Calculated properties

crystal, system, method, remark, result
4H-SiC, "sodium atom occupying a silicon lattice site (Na_Si), 4H polytype, quasi-cubic (k) Si site, neutral, 3 unpaired electrons, 1e20 defects/cm³, averaged over directions", r2SCAN + T-matrix and Boltzmann transport, this method missed its lab check; leaves out scattering by the defect's spin or reorientation; the change in the bonds probably reaches beyond the atoms calculated, lattice thermal conductivity at 300 K (free paths limited by boundaries to 20 nm) 23.5 W/(m K); lattice thermal conductivity at 300 K (free paths limited by boundaries to 100 nm) 48.0 W/(m K); lattice thermal conductivity at 300 K (free paths limited by boundaries to 1000 nm) 84.3 W/(m K)
cubic diamond (C), "silicon in an interstitial position (Siᵢ), charge -1, 1 unpaired electron, no free-carrier scattering, 1e20 defects/cm³", PBEsol (partly with r2SCAN force constants) + T-matrix and Boltzmann transport, "the same calculation in r2SCAN missed its lab check on dopants that give free carriers; leaves out scattering by the defect's spin or reorientation; from a small supercell, whose images affect the defect strongly", lattice thermal conductivity at 300 K (free paths limited by boundaries to 20 nm) 58.4 W/(m K); lattice thermal conductivity at 300 K (free paths limited by boundaries to 100 nm) 143 W/(m K); lattice thermal conductivity at 300 K (free paths limited by boundaries to 1000 nm) 263 W/(m K)
zinc-blende BN, "arsenic atom occupying a boron lattice site (As_B), charge +1, 1 unpaired electron, no free-carrier scattering", HSE06 (partly with r2SCAN force constants) + T-matrix and Boltzmann transport, "the same calculation in r2SCAN missed its lab check on dopants that give free carriers; the defect's scattering is probably a little low; leaves out scattering by the defect's spin or reorientation; from a small supercell, whose images affect the defect strongly", lattice thermal conductivity at 300 K (1e17 defects/cm³) 899 W/(m K); lattice thermal conductivity at 300 K (1e18 defects/cm³) 859 W/(m K); lattice thermal conductivity at 300 K (1e19 defects/cm³) 677 W/(m K); lattice thermal conductivity at 300 K (1e20 defects/cm³) 329 W/(m K); lattice thermal conductivity at 300 K (1e21 defects/cm³) 102 W/(m K)
monoclinic Ga₂O₃, "arsenic atom occupying an oxygen lattice site (As_O), threefold (two tetrahedral Ga neighbors) O site, charge +1, no free-carrier scattering, 1e20 defects/cm³, averaged over directions", r2SCAN + T-matrix and Boltzmann transport, this method missed its lab check on dopants that give free carriers; the defect's scattering is probably a little low, lattice thermal conductivity at 300 K (with only the defect's force-constant change) 14.2 W/(m K)